gas-phase dissociation AlMe2(GeH3)⁻ → AlMe(GeH3)⁻ + CH3 / ωB97M-V//ωB97X-D3(BJ) (remark: not checked against measurements) / energy of dissociation at 0 K 2.40 eV
the gas-phase dissociation AlMe2(AsH3)⁺ → AlMe(AsH3) + CH3⁺ / ωB97M-V//ωB97X-D3(BJ) (remark: not checked against measurements) / energy of dissociation at 0 K 6.53 eV
anion dissociation (SiFI3⁻ → SiFI2⁻ + I, gas phase) / ωB97M-V//ωB97X-D3(BJ) (remark: not checked against measurements) / energy of dissociation at 0 K 1.35 eV
gas-phase fragmentation of MoF2Cl2⁺ to Cl⁺ and neutral MoF2Cl / ωB97M-V//ωB97X-D3(BJ) (remark: not checked against measurements) / energy of dissociation at 0 K 7.06 eV
gas-phase dissociation FeCpH(CO)2⁻ → FeCp(CO)2⁻ + H / ωB97M-V//ωB97X-D3(BJ) (remark: not checked against measurements; the double hybrid and the other functionals disagree) / energy of dissociation at 0 K 1.71 eV
the gas-phase dissociation SnH3(OH)⁻ → SnH2(OH)⁻ + H / ωB97M-V//ωB97X-D3(BJ) (remark: not checked against measurements; the ion is at best metastable) / energy of dissociation at 0 K 0.99 eV
anion dissociation (SeOF⁻ → SeO⁻ + F, gas phase) / ωB97M-V//ωB97X-D3(BJ) (remark: not checked against measurements) / energy of dissociation at 0 K 3.73 eV
breakup of the free negative ion Ta(CF3)Cl4⁻ into Ta(CF3)Cl3 and Cl⁻ fragments / ωB97M-V//ωB97X-D3(BJ) (remark: not checked against measurements) / energy of dissociation at 0 K 2.97 eV
the gas-phase dissociation ZrCl4(OMe2)⁺ → ZrCl3(OMe2) + Cl⁺ / ωB97M-V//ωB97X-D3(BJ) (remark: not checked against measurements) / energy of dissociation at 0 K 7.85 eV
the gas-phase dissociation SeEtCl⁻ → SeCl⁻ + C2H5 / ωB97M-V//ωB97X-D3(BJ) (remark: not checked against measurements) / energy of dissociation at 0 K 1.63 eV
reaction LuH2⁺(g) → LuH⁺(g) + H(g) / ωB97M-V//ωB97X-D3(BJ) (remark: not checked against measurements) / energy of dissociation at 0 K 2.62 eV
Os(OH)⁻ + OH dissociation channel of gas-phase Os(OH)2⁻ / ωB97M-V//ωB97X-D3(BJ) (remark: not checked against measurements; includes a large, rough spin-orbit shift) / energy of dissociation at 0 K 4.73 eV
gas-phase dissociation CuH(dmap)⁻ → Cu(dmap) + H⁻, dmap: 1-dimethylamino-2-propoxo / ωB97M-V//ωB97X-D3(BJ) (remark: not checked against measurements) / energy of dissociation at 0 K 3.28 eV
anion dissociation (PtOCl2⁻ → PtOCl⁻ + Cl, gas phase) / ωB97M-V//ωB97X-D3(BJ) (remark: not checked against measurements) / energy of dissociation at 0 K 2.40 eV
gas-phase dissociation WO(OMe)⁻ → WO⁻ + OCH3 / ωB97M-V//ωB97X-D3(BJ) (remark: not checked against measurements; a ground state's spin is unsure) / energy of dissociation at 0 K 4.81 eV
anion fragmentation (SiCl(OSiH3)⁻ → SiCl + SiH3O⁻, gas phase) / ωB97M-V//ωB97X-D3(BJ) (remark: not checked against measurements) / energy of dissociation at 0 K 2.94 eV
the gas-phase dissociation SiI(OMe)3⁺ → SiI(OMe)2⁺ + OCH3 / ωB97M-V//ωB97X-D3(BJ) (remark: not checked against measurements) / energy of dissociation at 0 K 2.66 eV
reaction PFBr⁺(g) → PBr⁺(g) + F(g) / ωB97M-V//ωB97X-D3(BJ) (remark: not checked against measurements) / energy of dissociation at 0 K 5.23 eV
gas-phase dissociation IrCp(NCMe)⁺ → Ir(NCMe) + Cp⁺, NCMe: acetonitrile / ωB97M-V//ωB97X-D3(BJ) (remark: not checked against measurements) / energy of dissociation at 0 K 6.21 eV
the gas-phase dissociation Ta(NtBu)(NEtMe)3⁻ → Ta(NtBu)(NEtMe)2 + NEtMe⁻ / ωB97M-V//ωB97X-D3(BJ) (remark: not checked against measurements; the ion is at best metastable) / energy of dissociation at 0 K 3.11 eV
reaction SiCl2(PH3)⁺(g) → SiCl(PH3)⁺(g) + Cl(g) / ωB97M-V//ωB97X-D3(BJ) (remark: not checked against measurements) / energy of dissociation at 0 K 2.77 eV
anion dissociation (WCl(OH)⁻ → W(OH)⁻ + Cl, gas phase) / ωB97M-V//ωB97X-D3(BJ) (remark: not checked against measurements) / energy of dissociation at 0 K 5.22 eV
gas-phase fragmentation [GaH(NH2)2]⁺ → [GaH(NH2)]⁺ + NH2 / ωB97M-V//ωB97X-D3(BJ) (remark: not checked against measurements) / energy of dissociation at 0 K 1.70 eV
the gas-phase dissociation Ru(MeCp)(NH2)⁻ → Ru(NH2) + MeCp⁻ / ωB97M-V//ωB97X-D3(BJ) (remark: not checked against measurements) / energy of dissociation at 0 K 2.97 eV